{"compound": "orthorhombic K2LiGaBi2", "space_group": "Ibam", "method": "HSE06 hybrid DFT", "computed VBM–CBM gap [eV]": 0.61}
{"compound": "monoclinic SbAsO4", "space_group": "P2_1/m", "method": "HSE06 hybrid DFT", "computed VBM–CBM gap [eV]": 4.79}
{"compound": "rhombohedral LuCuZnS3", "space_group": "R3m", "method": "HSE06 hybrid DFT", "computed VBM–CBM gap [eV]": 2.08}
{"compound": "monoclinic RuBi4Br2", "space_group": "C2/m", "method": "HSE06 hybrid DFT", "computed VBM–CBM gap [eV]": 1.00}